formula & case & theory & remark & valence band maximum below the vacuum level [eV] \\
\hline
InGe2SbS5 & sheet, +2.4% biaxial strain in its plane & HSE06@PBE & doubtful & 5.99 \\
ZrTi$_{2}$SnS$_{8}$ & ultrathin sheet & MS2 & - & 6.45 \\
ZrSSe & ultrathin sheet, cell parameters taken from SnSSe & DFT-PBEsol & doubtful & 5.90 \\
Hf$_{2}$ZrS$_{6}$ & ultrathin sheet & DFT-HSE06 & - & 6.91 \\
ScFeCl$_{6}$ & ultrathin sheet, in-plane ε$_{xx}$ = ε$_{yy}$ = +1% & DFT-PBEsol & - & 7.31 \\
Bi$_{3}$ScSe$_{3}$Te$_{3}$ & ultrathin sheet & DFT-PBE & doubtful & 5.79 \\
HgCdCl4 & sheet & DFT-HSE06 & - & 8.52 \\
BiSb$_{5}$Se$_{3}$Te$_{6}$ & ultrathin sheet, -1.5% uniaxial strain along the shortest lattice vector & DFT-PBEsol & - & 4.95 \\